DFT results

Calculations on amorphous Si76Ta17Y7 oxide with HSE06 (remark: a learned potential made the glass) yield a theoretical gap with tail states of 5.527 eV.
Calculations on Sr₂₀.₅Si₂₀.₁Ti₂.₁O₄₁.₈N₁₅.₅ glass with HSE06 (remark: a learned potential made the glass) yield a theoretical gap with tail states of 3.962 eV.
Calculations on La₂₃.₄Si₁₆.₃O₄₅.₉N₁₄.₅ glass with r2SCAN (remark: a learned potential made the glass) yield a theoretical gap with tail states of 3.251 eV.
With HSE06, we obtain for amorphous La51Al37Si12 oxide (remark: a learned potential made the glass) a theoretical gap with tail states of 5.197 eV.
With HSE06, we obtain for glassy Si0.85Ti0.09Y0.06O1.97 (remark: a learned potential made the glass) a theoretical gap with tail states of 4.636 eV.
Calculations on Mg₁₇.₈Si₁₅.₄Al₇.₃O₅₉.₅ glass with HSE06 (remark: a learned potential made the glass) yield a theoretical gap with tail states of 5.274 eV.
With HSE06, we obtain for Si₂₅Y₄.₆Al₃.₂Ti₂.₅O₆₁.₆N₃.₂ glass (remark: a learned potential made the glass) a theoretical gap with tail states of 4.416 eV.
Calculations on Si₁₂Ta₉.₆Al₉Ti₂.₇O₆₆.₈ glass with HSE06 (remark: a learned potential made the glass) yield a theoretical gap with tail states of 4.616 eV.